DFT results

N on As's site next to a vacancy of Ga in zinc-blende GaAs in F-43m (charge -2, spin 1/2, about C1 symmetry, nucleus: As with 4 Ga at 2.45 to 2.50 Å, 7.71 Å from the atom with the most spin) was studied in r2SCAN on HSE06 geometries, where its quadrupole coupling constant e²qQ/h of ⁷⁵As equals 12.7 MHz and its Voronoi atomic spin population ρ equals 0.036 electrons.

An Al_Si-As_Si pair in α-quartz silica in P3₂21 (charge +1, spin 1/2, about C1 symmetry, nucleus: As with 4 O at 1.65 to 1.68 Å, part of the defect, 4.05 Å from the atom with the most spin) was studied in r2SCAN on HSE06 geometries (remark: HSE06, which gave the structure, may spread the hole too far), where its quadrupole coupling constant e²qQ/h of ⁷⁵As equals -33.0 MHz and its Voronoi atomic spin population ρ equals 0.000 electrons.